Calculated properties

formula  space group  method  heat of formation [eV per atom]
GeSi5N8  Pm  PET-OMat-S+D3(BJ) (machine-learned potential)  -1.09
CoFe  P2$_{1}$/m, #11  GGA-PBEsol  0.02
Rb$_{5}$PBr$_{2}$  P4/mmm, #123  PBE+D3(BJ)  -0.91
AgH2N  P42/ncm  optB88-vdW  0.10